First-principles data

aqueous [Sr(C3H2O4)(OH)(H2O)5]⁻ (roughly dodecahedral, singlet, ligand bound by 2 carboxyl O; ligand, in any protonation state: malonate) was studied in ωB97M-V/SMD//B3LYP-D4 with no outer waters, where its HOMO energy equals -9.603 eV, its LUMO energy (may be a diffuse state) equals 0.482 eV, its continuum solvation energy equals -363.8 kJ/mol and its dipole moment (about the center of mass) equals 22.54 D.